Calculated properties

Compound; Space group; System; Theory; Remark; Result
Ba8Sr6Ir; R-3; -; r2SCAN; -; "magnitude of e²qQ/h at the Ir site 97.1 MHz; position of the highest-frequency peak in the iridium NQR spectrum 48.5 MHz"
tetragonal Sr4BiNTe; I4mm; -; r2SCAN with spin–orbit coupling; The undoped crystal's own electrons and holes change the coefficient by 10 μV/K or more up to 10¹⁸ per cm³ at 900 K, and the second set's often at heavier doping and lower temperature too. Those values hang on the gap, and on giving electrons and holes the same relaxation time. r2SCAN usually makes a gap too narrow. HSE06 gives these bands a gap of 0.94 eV; intrinsic Seebeck coefficient along the c axis at 600 K 9 uV/K
tetragonal La2Nb2Ge2N; I4/mmm; -; r2SCAN; -; enthalpy of formation -1.0 eV/atom
rhombohedral Tl4Sc3NpSe8; R-3m; -; r2SCAN+rVV10; -; "mean Bader atomic volume of thallium 29.6 Å^3; mean Bader atomic volume of scandium 11.1 Å^3; mean Bader atomic volume of neptunium 21.2 Å^3; mean Bader atomic volume of selenium 31.9 Å^3"
K2(OH)Br; P21/m; Ba on K's site, site 2e at 0.21 0.25 0.97, in the growth that favours it most; r2SCAN with HSE06 band edges; further charges may be stable; "defect formation energy at the valence band maximum (q = +1) -2.92 eV; defect formation energy at the valence band maximum (q = 0) 2.07 eV"
chalcopyrite MgGeP2 (101)/tetragonal CuGaSe2 (101) heterojunction, coincidence cell 2; -; -; HSE06; this method missed its lab check; E_c(film) - E_c(substrate) 0.30 eV
monoclinic SnBS3; P2_1/c; -; r2SCAN with spin–orbit coupling; -; intrinsic thermopower at 900 K -723 uV/K
tetragonal NbAs (001) on top of rhombohedral CaGa2As2 (11-20); -; -; r2SCAN+rVV10; this method failed a lab check: work of separation; work of separation 0.67 J/m²
Ba2AlGe; P21/m; -; r2SCAN; -; "Al-site V_zz -1.15 ×10²¹ V/m²; Al-site field-gradient asymmetry parameter 0.69; magnitude of e²qQ/h at the Al site 4.06 MHz; position of the highest-frequency peak in the aluminum NQR spectrum 1.13 MHz; Ge-site V_zz -3.19 ×10²¹ V/m²; Ge-site field-gradient asymmetry parameter 0.60"
tetragonal BaCoIrAs2; I-4m2; -; r2SCAN; -; "Co-site V_zz 0.34 ×10²¹ V/m²; Co-site field-gradient asymmetry parameter 0.17"
orthorhombic Tl2HgF4; Cmmm; -; r2SCAN; -; "Hg-site V_zz 16.0 ×10²¹ V/m²; Hg-site field-gradient asymmetry parameter 0.31; magnitude of e²qQ/h at the Hg site 150 MHz; position of the highest-frequency peak in the mercury NQR spectrum 76.2 MHz"
SrIr4Sn6; I-42m; -; r2SCAN; -; "magnitude of e²qQ/h at the Ir site 154 MHz; position of the highest-frequency peak in the iridium NQR spectrum 82.5 MHz"